DFT results

| Compound | Symmetry | Method | Result | expt. |
|---|---|---|---|---|
| Cs1 Hf4 N1 O7 | C2/c, no. 15 | HSE06 | calculated band gap 5.31 eV | - |
| B14 Ca6 O42 Ti1 Zr7 | R-3, no. 148 | r²SCAN | mean atomic volume 11.2 Å³/atom | - |
| As5 In7 Te3 | Cm, no. 8 | r²SCAN+rVV10 | density ρ 5.67 g/cm^3; signed distance to the hull of all other phases (positive above) 7 meV per atom; cohesion energy 3.13 eV atom⁻¹ | - |
| Ru-Pt-Au compound Ru2Pt3Au2 | Pnma, no. 62 | r²SCAN | mean atomic volume 15.4 Å³/atom | - |
| Pb3SnTe4 | Pmm2 | HSE06 with spin-orbit coupling | calculated band gap 0.00 eV | - |
| Na-Pd compound NaPd5 | P6/mmm, no. 191 | r²SCAN | mean atomic volume 17.6 Å³/atom | - |
| As1 B3 P2 | P3m1, no. 156 | HSE06 | calculated direct band gap 3.26 eV; calculated band gap including spin-orbit coupling 1.47 eV | - |
| erbium nickel boride (ErNi2B2) | C2/c, no. 15 | r²SCAN | mean atomic volume 11.8 Å³/atom | - |
| O8 Te2 Zr1 | C2/m, no. 12 | r²SCAN | K_0 120 GPa | - |
| high-pressure cubic palladium(II) fluoride | - | r²SCAN0 | formation energy -1.68 eV atom⁻¹ | formation enthalpy = -495 kJ/mol, or -1.71 eV/atom (cubic (fluorite-type)) |
| MgZrO3 (magnesium zirconate) | R3c, no. 161 | HSE06 | calculated band gap 6.51 eV | - |
| Cu2ZnSiSe4 (copper zinc silicon selenide) | P-421m, no. 113 | r²SCAN | net magnetization 0.00 μ_B/atom | - |